Calculations on HfSiC2 (P3m1) with DFT-r2SCAN yield a hole eff. mass (directional harmonic avg.) of 0.607 m0.

With MEAM (force field), we obtain for intermetallic MnFe3 (P4/mmm) (+1% (110) biaxial strain) a strain energy Es of 1.618 meV per atom and an average in-plane stress (tensile positive) of 2.188 GPa.

Calculations on L21 Rh2CuSn with WC yield a D(E) averaged from about 0.2 eV below to about 0.2 eV above EF of 0.404 states/eV per atom and a Fermi velocity averaged over the Fermi surface of 5.039 10⁵ m/s.

With DFT-r2SCAN, we obtain for ordered Ba0.5Ca0.5TiO3 (Fm-3m) (lattice fixed to that of BaSrTi2O6) an arithmetic mean of the Voigt and Reuss shear moduli of 112.6 GPa, an E_Hill of 277.4 GPa, an elastic stiffness constant C11 of 311.9 GPa, an elastic stiffness constant C12 of 103.0 GPa and an elastic stiffness constant C44 of 118.3 GPa.

With DFT (LDA), we obtain for CaZn2PSb (P3m1) (remark: doubtful: it includes the strain energy of another functional's geometry) a formation energy from the elements of -0.54 eV atom⁻¹.

Calculations on face-centered cubic Tl with DFT-PBEsol yield a D(E) averaged from about 0.2 eV below to about 0.2 eV above EF of 0.525 states/eV per atom and a Fermi velocity averaged over the Fermi surface of 11.86 10⁵ m/s.

Calculations on CuPb4Se4S4 (R3m) (+2.4% (0001) biaxial strain) with PBE+D3 yield a calculated bandgap of 0.00 eV.

With DFT-PBEsol, we obtain for K2SbNbO6 (P4/mmm) a ρ of 5.121 g/cm^3, a mean NN distance of 2.152 angstrom, a unit-cell parameter a of 3.986 angstrom, a c-axis length of 7.937 angstrom and a mean bond length between the Sb site and its 6 nearest neighbours of 1.992 angstrom.